DFT results

Task: estimate the DFT-HSE06 result for the Ti4NbGa3 (100) surface (space group #140) (slab thickness = 10.1 Å).
Answer: density of states within about 0.2 eV of the Fermi energy 0.309 states/eV per atom, spin polarization near the Fermi level 17.97 % and maximum spin magnetic moment on a single atom 1.157 Bohr magnetons

Task: estimate the DFT (LDA) result for the Ca3Mg3In2Ga (10-10) surface (space group #189) (slab thickness = 20.6 Å) (remark: doubtful).
Answer: density of states within about 0.2 eV of the Fermi energy 0.585 states/eV per atom

Task: estimate the DFT-r2SCAN result for the TaMnCo2 (110) surface (space group #225) (slab thickness = 8.3 Å).
Answer: density of states within about 0.2 eV of the Fermi energy 0.621 states/eV per atom, spin polarization near the Fermi level -11.80 % and maximum spin magnetic moment on a single atom 3.894 Bohr magnetons

Q: What does DFT (LDA) give for the (0001) surface of Mg4IrCu2 (space group R-3m) (21.1 Å film)?
A: The density of states within about 0.2 eV of the Fermi energy is 0.505 states/eV per atom.

Q: What does rev-vdW-DF2 give for the SrCuGaN (100) surface (space group #129) (slab thickness = 11.2 Å)?
A: The density of states within about 0.2 eV of the Fermi energy is 0.255 states/eV per atom.

Task: estimate the DFT-r2SCAN result for the PtZnIn (110) surface (space group #216) (slab thickness = 8.7 Å) (remark: doubtful: the k-mesh, or the interpolation on it, may be too coarse).
Answer: density of states within about 0.2 eV of the Fermi energy 0.418 states/eV per atom

Task: estimate the vdW-DF2 result for the (101) surface of Pt5Zn4Ga (space group P4/mmm) (8.4 Å film).
Answer: density of states within about 0.2 eV of the Fermi energy 0.293 states/eV per atom

Q: What does r2SCAN+D3(BJ)+SOC give for the NaPoSe2 (101) surface (space group #141) (slab thickness = 5.3 Å)?
A: The density of states within about 0.2 eV of the Fermi energy is 0.284 states/eV per atom.

Task: estimate the DFT-r2SCAN result for the Y2Au2Bi (100) surface (space group #127) (slab thickness = 11.8 Å).
Answer: density of states within about 0.2 eV of the Fermi energy 0.629 states/eV per atom

Task: estimate the DFT-PBEsol result for the SrAg2InGa (010) surface (space group #44) (slab thickness = 4.5 Å).
Answer: density of states within about 0.2 eV of the Fermi energy 0.594 states/eV per atom

Task: estimate the DFT-HSE06 result for the Nb3Al2 (100) surface (space group #127) (slab thickness = 17.4 Å).
Answer: density of states within about 0.2 eV of the Fermi energy 0.450 states/eV per atom

Q: What does DFT (LDA) give for the VCr5 (010) surface (space group #65) (slab thickness = 18.0 Å)?
A: The density of states within about 0.2 eV of the Fermi energy is 0.738 states/eV per atom.